compound; space group; case; method; remark; result
α-cristobalite SiO2(101) with 4.9 single silanols per nm²; -; "C atom (in C4H13N2OZr; bonded to 3 H and N; C-N 1.45 Å) of the adsorbed product of the step O-Zr(NMe2)3* + H2O → O-Zr(NMe2)2(OH)* + HNMe2 (earlier: Zr(NMe2)4 binds at O-H and loses NMe2 as HNMe2), coverage 0.61 per nm²"; PBEsol ΔSCF on r2SCAN+rVV10 geometries; "not checked against measurements; the product may have lower forms"; C 1s core-level shift relative to C bonded to 3 H and N in gas-phase Zr(NMe2)4 0.66 eV
the aqueous cleavage of the Si-H bond of Si(SiH3)3-H (a cluster model of silicon) by acid hydrolysis with H3O⁺; -; 3 further explicit waters, etchant at 1 mol/L, direct path with no adduct; ωB97M-V/SMD//B3LYP-D4; "this method missed its lab check; probably too high, as the hydronium must stay beside the bond"; "contribution of the gas-phase electronic energy to Δ‡G at T = 25 °C 71.7 kJ mol⁻¹; solvation part of ΔG_act (continuum model, T = 25 °C) 21.7 kJ mol⁻¹; zero-point energy contribution to the Gibbs free energy of activation at 25 °C -6.3 kJ mol⁻¹; thermal enthalpy contribution to ΔG‡ at 25 °C 1.4 kJ mol⁻¹; contribution of the entropy of activation to ΔG‡ at 25 °C (−TΔS‡) 48.7 kJ mol⁻¹"
the aqueous reaction H3FO6Si4 (SMILES F[Si]12O[SiH]3O[SiH](O[SiH](O3)O1)O2) + H3PO4 → H6FO10PSi4 (SMILES O=P(O)(O)O[Si]1(F)O[SiH]2O[SiH](O)O[SiH](O2)O1); -; undissociated molecules at 1 mol/L in pure water, no explicit solvent; DLPNO-CCSD(T)/CBS//B3LYP-D4 plus ωB97M-V/SMD solvation; checked against only a few measurements; Gibbs free energy change for the reaction at 25 °C -53.3 kJ mol⁻¹
breakdown of Ru(CO)₂ already adsorbed on ruthenium (101̄1) into Ru(CO)* and CO*; -; -; harmonic transition-state theory on rev-vdW-DF2; this method missed its lab check on barriers; "log10(k1/s⁻¹), forward step, T = 200 °C 9.2; log10(k1/s⁻¹), forward step, T = 300 °C 9.9; log10(k1/s⁻¹), forward step, T = 400 °C 10.4; lg(k_rev/s⁻¹) at 300 °C, site-normalised, unit coverages 8.6"
gaseous NiF2; -; -; PBE0-D3(BJ); -; "electric dipole moment 0.00 D; highest occupied molecular orbital (HOMO) level -9.65 eV; theoretical HOMO-LUMO gap (E_LUMO − E_HOMO) 5.54 eV; zero-point correction 10.2 kJ mol⁻¹; Sm° (T = 298 K) 263 J/(mol K)"
two H trapped at one O vacancy in amorphous In–Zn–O with an In:Zn cation ratio of 1:3; -; -; DD-PBE0; "a learned potential made the glass; not checked against measurements"; "SD of the (+2/0) CTL over sites 0.19 eV; SD of the (+2/0) CTL over sites, with any downhill hop taken in both charge states 0.11 eV"
CH3C(C)CH adsorbed on Si-terminated TaSi2(10-12); -; -; r2SCAN+rVV10//rev-vdW-DF2; the same calculation in rev-vdW-DF2 missed its lab check; formation energy ΔEf with respect to gaseous CH₄ and H₂ 3.44 eV
Zr–Cd pair (neutral atoms, isolated); -; lowest electronic state found, relative to the separate atoms; scalar-relativistic Hartree-Fock; not checked against measurements; "interaction energy at a separation of 2.2 Å 3.069 eV; interaction energy at a separation of 2.4 Å 1.506 eV; interaction energy at a separation of 2.6 Å 0.699 eV; interaction energy at a separation of 2.8 Å 0.302 eV"
W(CH₃)(ads) → W(CH₂)(ads) + H(ads) on the W(110) surface; -; -; rev-vdW-DF2; this method missed its lab check; activation energy (Ea) relative to the adsorbed reactant state 0.39 eV
gas-phase electron-impact dissociative ionization e + SnClBr₂ → SnBr₂⁺ + Cl + 2e; -; -; ωB97M-V//ωB97X-D3(BJ); not checked against measurements; thermochemical threshold at 0 K 11.44 eV
intermetallic Pd₂Al₃; P3̄m1; anti-site disordering, long-range order parameter 0.00, where 1 is ordered and 0 random; DFT (PBEsol); "the lattice partly rebuilt itself on relaxing; a cell changed shape, which a film might not allow; not fully relaxed"; "ρ_calc 6.24 g cm⁻³; volumetric strain with respect to the ideal crystal with an equal number of sites (error bar of at least 0.5 percentage points) -1.1 %"
an adlayer of SiH3 on Si-terminated C49-TiSi2(021) (axes a < c < b); -; 1.36 nm² cell; rev-vdW-DF2; "not checked against measurements; the surface itself rearranges"; mean energy of formation per adsorbate from SiH₄(g) and H₂(g) at 8.1 per nm² -0.35 eV
calcium- and hafnium-codoped wurtzite AlN, with 16.7% and 16.7% of cation sites occupied, respectively; -; (0001) film at 0% biaxial strain, one quasi-random Al32Ca8Hf8N48 cell, single domain; DFT (PBEsol); not checked against measurements; "C11 259 GPa; C12 129 GPa; C13 114 GPa; C33 205 GPa; C44 77 GPa"
H₂SO₄-induced splitting of SiF₃-OSi(OH)₃ (SiO₂ model cluster) at its Si–O bond under aqueous conditions; -; 3 further explicit waters, etchant at 1 mol/L, its parts already together, associative path; ωB97M-V/SMD//B3LYP-D4; "this method missed its lab check; no saddle was found, so a constrained structure stands in for it"; Eel(TS1, Si-O formation) − Eel(separated reactants) -35.4 kJ mol⁻¹
tantalum nitride TaN; P6̄2m; one H atom captured by the N monovacancy; RPBE on rescaled r2SCAN geometries; not checked against measurements; "log₁₀(N_vac/N_host) for a trapped H fraction of 0.5 at T = 100 °C -11.3; log₁₀(N_vac/N_host) for a trapped H fraction of 0.5 at T = 400 °C -6.7; log₁₀(N_vac/N_host) for a trapped H fraction of 0.5 at T = 800 °C -4.5"
hydrogenated amorphous silicon carbonitride (SiCN:H) with 21% H (modelled as Si46N32C26H28); -; one Ne atom; PBE0-D3(BJ) on r2SCAN+rVV10 geometries; "not checked against measurements; the glass is a bond-switching model; in some cells counted from a lower form of the glass"; E_sol (most stable site, vs. free gas, < 0 if bound, median of 5 cells) -0.08 eV
antipolar orthorhombic (Pbca) Hf₀.₅Zr₀.₅O₂ with Al on 6.25% of cation sites, compensating vacancies on 1.56% and uncompensated vacancies on 3.12% of O sites; -; stress-free, one quasi-random Hf15Zr15Al2O61 cell; HSE06 on r2SCAN+rVV10 geometries; not checked against measurements; "highest occupied level relative to that of the polar Pca2_1 phase, aligned at the anions 0.16 eV; E_CBM − E_CBM(polar Pca21 phase), aligned at the anions 0.08 eV"
subsurface interstitial F under the Al/Sc-terminated Al3Sc(111) surface; -; the most weakly bound atom of an adsorbed layer of 10.3 F atoms/nm² (9 per cell), with the others left on the surface, most stable site 2.15 to 4.3 Å deep; rev-vdW-DF2; -; "lowest of the three F normal-mode frequencies in a rigid host 259 1/cm; middle of the three vibrational frequencies of F (host atoms fixed) 266 1/cm; highest of the three vibrational frequencies of F (host atoms fixed) 277 1/cm"
first activated complex in the rupture of the Si-O bond of the SiO₂ model cluster Si(OH)₂F-OSiH₃ by the combined action of H₃PO₄ and H₃O⁺ in aqueous medium; -; "3 further explicit waters, etchant at 1 mol/L, its parts already together, associative path; at this point: Si-O forms"; ωB97M-V/SMD//B3LYP-D4; -; "Wiberg bond index (WBI) for the Si-O bond to the departing group 0.74; IAO net charge q(Si) of the central atom 1.96 e; intrinsic atomic orbital (IAO) charge of the departing oxygen -1.01 e; Wiberg index for the partially formed Si-O bond 0.22"
indium gallium zinc oxide InGaZnO₄; P2/m; native gallium interstitial (Gaᵢ), with its cations ordered, net spin 1 μB at charge +2 and 0 μB at charge +1, in a metastable form at charge +2; r2SCAN meta-GGA; "one charge is never the lowest (negative U); the same atoms are lower as another defect; this method missed its lab check"; "ε(+/2+) − Ev 1.57 eV; Ec − ε(+/2+) 0.22 eV"
gaseous Ru(OH)2⁺; -; quartet, cation of: dihydroxoruthenium; PBE0-D3(BJ)//ωB97X-D3(BJ); a ground state's spin is unsure; ΔE_elec (doublet − quartet) 0.29 eV
oxygen interstitial near the heterointerface of an amorphous HfO₂ film on amorphous InGaZnO₄; -; 1.8 Å into the amorphous HfO2 from interface 1, bonded to 3 Hf at charge +2, bonded to 1 Ga + 2 Hf + 1 In at charge -2; TASK; "one site in one model; the defect moves or rebonds away from this site; its depth differs with its charge; the same calculation in HSE06 missed its lab check"; effective correlation energy U_eff at charge state -1 -1.67 eV
amorphous Ga-Zn mixed oxide with a molar Ga-to-Zn ratio of 1:5; -; "O atom (bonded to 4 Zn; 3.52 Å from the defect) at an O vacancy (charge 0; the missing O was bonded to 4 Zn; nearest metals Zn at 1.6 Å, Zn at 1.7 Å, Zn at 1.7 Å, Zn at 1.9 Å and Zn at 3.7 Å)"; r2SCAN meta-GGA; "such values missed their lab check; a learned potential made the glass"; "oxygen-17 quadrupolar coupling C_Q -3.19 MHz; electric field gradient asymmetry parameter 0.45"
otherwise H-covered Si(001)-2×1; -; "band of the Ge-C stretch of CH3 bonded to Ge (mixed with the motion of the slab's own bonds; one mode per cell) at the reacting site after the step SiH3CH3(g) → SiH3* + CH3* (at the two atoms of one dimer (bare Ge and bare Ge)), 2.4 nm² cell"; DFT (PBEsol); the product may have lower forms; average length of the stretching bonds 1.966 Å